Calculated properties

MoRu3Ge2 (P4/mmm) by DFT-PBEsol -> bulk modulus B0 265 GPa